Computed values

Compound, Case, Functional, Remark, Result
2H-WS2 (P63/mmc) with P on 6.25% of the S sites (2.3×10²¹ cm⁻³), "bulk layered crystal, periodic array of neutral dopants, at the undoped r2SCAN+rVV10 lattice, no spin-orbit coupling", r2SCAN on r2SCAN+rVV10 geometries, not checked against measurements, energy of the conduction valley at 0.25 of the way from K to H relative to the band edge (undoped host) 0.168 eV; change on doping in the energy of the conduction valley at 0.25 of the way from K to H relative to the band edge 0.014 eV
2H-WSe2 (P63/mmc) with Nb on 12.5% of the W sites (2.0×10²¹ cm⁻³), "bulk layered crystal, periodic array of neutral dopants, at the undoped r2SCAN+rVV10 lattice, no spin-orbit coupling", r2SCAN on r2SCAN+rVV10 geometries, not checked against measurements, energy of the conduction valley at 0.25 of the way from K to H relative to the band edge (undoped host) 0.255 eV; change on doping in the energy of the conduction valley at 0.25 of the way from K to H relative to the band edge 0.053 eV; depth of the valence valley at K below the valence band edge (undoped host) 0.225 eV; change on doping in the depth of the valence valley at K below the valence band edge 0.048 eV